amorphous InGaZnO4 of low density (5.53 g/cm³), Ga atom (bonded to 4 O at 1.80 to 1.89 Å), defect-free, quenched sample 7 by LAK on r2SCAN geometries (remark: such values missed their lab check; a learned potential made the glass) => ⁷¹Ga quadrupole coupling constant (C_Q) 19.0 MHz